Simulation summary

r2SCAN with HSE06 band edges predicts that arsenic at the nitrogen position in hexagonal gallium nitride (chemical potentials referenced to the elemental phases) (remark: not converged with the cell's size; not checked against measurements) has a formation energy with the Fermi level at midgap of 3.64 eV and a favored charge state for the Fermi level at the gap center of 0.00 e.

rev-vdW-DF2 with HSE06 band edges gives molybdenum at the gallium position in CuAu-ordered GaAlAs₂ in P4̄m2 (chemically ordered alloy, elemental reservoirs (Δμi = 0 for all species)) (remark: not checked against measurements) a formation energy with the Fermi level at midgap of 3.00 eV and a favored charge state for the Fermi level at the gap center of 0.00 e.

rev-vdW-DF2 with HSE06 band edges predicts that a tantalum interstitial in alpha-aluminum fluoride (chemical potentials referenced to the elemental phases) (remark: a lower state may be missing; an unsure finite-size correction; not checked against measurements) has a formation energy with the Fermi level at midgap of 5.73 eV and a favored charge state for the Fermi level at the gap center of 2 e.

rev-vdW-DF2 with HSE06 band edges predicts that Rh on Zr's site in monoclinic ZrO2 in P21/c (with the pure elements as reservoirs) (remark: not checked against measurements) has a formation energy with the Fermi level at midgap of 9.23 eV and a favored charge state for the Fermi level at the gap center of -1 e.

rev-vdW-DF2 with HSE06 band edges predicts that interstitial K in zinc-blende InAs in F-43m (with the pure elements as reservoirs) (remark: a lower state may be missing; not checked against measurements) has a formation energy with the Fermi level at midgap of 0.54 eV and a favored charge state for the Fermi level at the gap center of 1 e.

r2SCAN with HSE06 band edges gives strontium at a substitutional site in diamond cubic silicon (chemical potentials referenced to the elemental phases) (remark: not converged with the cell's size; not checked against measurements) a formation energy with the Fermi level at midgap of 3.35 eV and a favored charge state for the Fermi level at the gap center of 1 e.

hybrid DFT (HSE06) gives Ga on Ti's site in tetragonal BaTiO3 in P4mm (with the pure elements as reservoirs) (remark: the perfect host is probably unstable at 0 K; a hybrid suits this metal reservoir poorly; not checked against measurements) a formation energy with the Fermi level at midgap of 5.12 eV, a favored charge state for the Fermi level at the gap center of -1 e, a formation energy at the VBM for charge state +1 of 6.03 eV and a formation energy at the VBM for charge state -1 of 6.81 eV.

r2SCAN+rVV10 with HSE06 band edges predicts that interstitial Li in 2H-WS2 in P63/mmc (with the pure elements as reservoirs) (remark: a lower state may be missing; not checked against measurements) has a formation energy with the Fermi level at midgap of -0.88 eV and a favored charge state for the Fermi level at the gap center of 1 e.

hybrid DFT (HSE06) gives Cr on C's site in 3C-SiC in F-43m (with the pure elements as reservoirs) (remark: a hybrid suits this metal reservoir poorly; not checked against measurements) a formation energy with the Fermi level at midgap of 5.79 eV, a favored charge state for the Fermi level at the gap center of 1 e, a formation energy at the VBM for charge state +3 of 3.79 eV, a formation energy at the VBM for charge state +2 of 4.05 eV, a formation energy at the VBM for charge state +1 of 4.68 eV and a formation energy at the VBM for charge state 0 of 6.86 eV.

rev-vdW-DF2 with HSE06 band edges gives gallium at the yttrium position in YAG (YAG) in Ia3̄d (chemical potentials referenced to the elemental phases) (remark: not checked against measurements) a formation energy with the Fermi level at midgap of 6.29 eV and a favored charge state for the Fermi level at the gap center of 0.00 e.

rev-vdW-DF2 with HSE06 band edges gives a tantalum interstitial in zinc-blende ZnSe in F4̄3m (chemical potentials referenced to the elemental phases) (remark: a lower state may be missing; not checked against measurements) a formation energy with the Fermi level at midgap of 3.85 eV and a favored charge state for the Fermi level at the gap center of 2 e.

r2SCAN with HSE06 band edges predicts that carbon at the oxygen position in HZO in P1̄ (ordered alloy, Wyckoff 2i, site environment 1 Hf + 2 Zr + 1 O, d_avg = 2.20 Å, all Δμ = 0 vs. the pure elements) (remark: not checked against measurements) has a formation energy with the Fermi level at midgap of 8.47 eV and a favored charge state for the Fermi level at the gap center of 3 e.

hybrid DFT (HSE06) gives a titanium interstitial in wurtzite aluminum nitride in P6₃mc (chemical potentials referenced to the elemental phases) (remark: a lower state may be missing; a hybrid suits this metal reservoir poorly; not checked against measurements) a formation energy with the Fermi level at midgap of 5.36 eV, a favored charge state for the Fermi level at the gap center of 2 e, a formation energy at the VBM for charge state +4 of -3.24 eV, a formation energy at the VBM for charge state +3 of -2.46 eV, a formation energy at the VBM for charge state +2 of -0.23 eV and a formation energy at the VBM for charge state +1 of 3.47 eV.

r2SCAN+rVV10 with HSE06 band edges predicts that Sb on Te's site in trigonal Te in P3121 (with the pure elements as reservoirs) (remark: an unsure finite-size correction; not checked against measurements) has a formation energy with the Fermi level at midgap of 0.14 eV and a favored charge state for the Fermi level at the gap center of -1 e.

hybrid DFT (HSE06) predicts that a nickel interstitial in boron nitride in F4̄3m (chemical potentials referenced to the elemental phases) (remark: a lower state may be missing; a hybrid suits this metal reservoir poorly; not checked against measurements) has a formation energy with the Fermi level at midgap of 12.06 eV, a favored charge state for the Fermi level at the gap center of 0.00 e, a formation energy at the VBM for charge state +2 of 8.48 eV, a formation energy at the VBM for charge state +1 of 10.14 eV, a formation energy at the VBM for charge state 0 of 12.06 eV and a formation energy at the VBM for charge state -2 of 23.08 eV.

rev-vdW-DF2 with HSE06 band edges predicts that interstitial Ta in alpha-SnO in P4/nmm (with the pure elements as reservoirs) (remark: an unsure finite-size correction; a lower state may be missing; not checked against measurements) has a formation energy with the Fermi level at midgap of 2.05 eV and a favored charge state for the Fermi level at the gap center of 0.00 e.